Compound	Space group	Functional	ΔHf [eV per atom]
ordered CoGe₀.₅Si₀.₅	No. 4	r2SCAN meta-GGA	-0.22
BiGeRuO₇	No. 36	r²SCAN+rVV10	-1.13
rubidium iron oxide Rb₁₃Fe₁₇O₃₂	No. 82	r²SCAN+U	-1.72
silicon(II) sulfide	No. 63	r²SCAN+rVV10	-0.49
tin vanadium oxide SnV₂O₅	No. 59	r²SCAN+U+rVV10	-2.18
Hf5Ti2B2	P21/m	r2SCAN meta-GGA	-0.36
CaB2C2	I4/mcm	r²SCAN+rVV10	-0.44
Er2CrFe2Ge5	Ibam	r2SCAN meta-GGA	-0.40
Ti-W-Fe compound Ti₂W₅Fe₆	No. 166	DFT-LDA	-0.14
Nd₂Tb₄O₈(O₂)	No. 12	r2SCAN meta-GGA	-3.48
sodium iridium oxide Na₄IrO₄	No. 87	r2SCAN meta-GGA	-1.44
yttrium zirconium iridium oxide YZrIrO₆	No. 14	HSE06 hybrid DFT	-2.46